r²SCAN run on a-In-Ga-O (cation ratio In:Ga = 1:5), O atom (bonded to 3 Ga; to 1 In and 2 Ga without the defect; 3.76 Å from the defect) at an O vacancy with two H 4.0 and 5.8 Å away (charge +2; as one H on metal and a hydroxyl; the missing O was bonded to 3 Ga; the metals nearest to the vacant site are Ga at 2.1 Å, Ga at 2.2 Å, Ga at 2.6 Å, Ga at 2.8 Å and Ga at 3.0 Å) (remark: not checked against measurements; a learned potential made the glass; includes a lasting rearrangement of the glass; without the cell's charged background, about 0.2 eV higher per unit of positive charge; with the core hole its sign may differ) finished: initial-state contribution to the O 1s binding energy shift from the average over O atoms in the defect-free film = 0.84 eV, initial-state chemical shift of the O 1s XPS binding energy from the same atom's defect-free value = 0.94 eV
r²SCAN run on a-Ga-Zn-O (cation ratio Ga:Zn = 1:2), Zn atom (bonded to 5 O; 3.99 Å from the defect) at an O vacancy (charge 0; the missing O was bonded to 1 Ga and 3 Zn; nearest metals Zn at 1.4 Å, Ga at 1.7 Å, Zn at 1.9 Å, Zn at 2.4 Å and Zn at 3.4 Å) (remark: not checked against measurements; a learned potential made the glass; with the core hole its sign may differ) finished: initial-state contribution to the Zn 1s binding energy shift from the average over Zn atoms in the defect-free film = -0.32 eV, initial-state chemical shift of the Zn 1s XPS binding energy from the same atom's defect-free value = 0.16 eV